Q: What does v2-sregTM give for IrCu$_2$Al$_4$ (Cmmm, No. 65) (at 6 GPa)?
A: The near-Fermi-level density of states (DOS, window half-width ≈ 0.2 eV) is 0.239 states/eV per atom.

Task: estimate the DFT (PBEsol) result for TaWS$_5$ (C2/c, No. 15) (at 4.5 GPa).
Answer: near-Fermi-level density of states (DOS, window half-width ≈ 0.4 eV) 0.509 states/eV per atom

Q: What does DFT (r2SCAN) give for InGeP (P3m1, No. 156) (-1.5% biaxial strain in the (0001) plane)?
A: The volume per atom is 24 Å³/atom.

Q: What does DFT (r2SCAN) give for ZrTiVN3 (P-3m1) (P-3m1 order with 33% unlike pairs)?
A: The formation energy is -1.7 eV per atom.

Task: estimate the HISS+SOC result for Ag$_2$Sn$_5$ (C2/m, No. 12).
Answer: near-Fermi-level density of states (DOS, window half-width ≈ 0.2 eV) 0.339 states/eV per atom

Task: estimate the GFN1-xTB (tight binding) result for WMo$_3$Se$_8$ (P-6m2, No. 187) (remark: doubtful: it relaxed to a cell whose proportions differ from the given one's by over 8%).
Answer: volume per atom 20 Å³/atom

Q: What does PET-OMAD-S (machine-learned potential) give for NiIr$_5$ (Cmmm, No. 65) (+2% biaxial strain in the (001) plane)?
A: The volume per atom is 14 Å³/atom.

Task: estimate the WC result for NdCuAl (P-62m).
Answer: near-Fermi-level density of states (DOS, window half-width ≈ 0.2 eV) 4.885 states/eV per atom, spin polarisation in the vicinity of the Fermi level 89.96 % and largest on-site spin moment 3.263 μB

Task: estimate the PBEsol+SOC result for Ta$_2$Mn$_4$GeSi (P4/mmm, No. 123).
Answer: net spin moment 0.1 Bohr magnetons per atom

Task: estimate the hybrid DFT (HSE06) result for Ga$_4$AlInN$_6$ (Cmmm, No. 65) (+1.6% uniaxial strain along [001], other dimensions held).
Answer: calculated minimum vertical band gap 2.624 eV, E$_{strained}$ − E$_{unstrained}$ 2.652 meV per atom and σ$_{uniaxial}$ (tensile > 0) 5.267 GPa

Q: What does MACE-MPA-0 (machine-learned potential) give for Mn$_2$FePd$_6$ (Fmmm, No. 69) (remark: not the ground state)?
A: The polycrystalline shear modulus in the Voigt-Reuss-Hill approximation is 49.56 GPa, the Young's modulus (Voigt–Reuss–Hill average) is 134.1 GPa, the Poisson's ratio ν$_H$ in the Hill approximation is 0.353, the v$_L$ (polycrystal) is 4.702 km s⁻¹, the transverse sound velocity v$_t$ of the polycrystalline aggregate is 2.242 km s⁻¹ and the θ$_D$ from the mean sound velocity is 304.1 K.

Q: What does DFT (r2SCAN) give for Hg$_2$STe (I-42d, No. 122)?
A: The c$_{44}$ is 21.96 GPa, the Poisson's ratio ν$_H$ in the Hill approximation is 0.367, the v$_L$ (polycrystal) is 2.961 km s⁻¹, the transverse sound velocity v$_t$ of the polycrystalline aggregate is 1.359 km s⁻¹ and the θ$_D$ from the mean sound velocity is 145.8 K.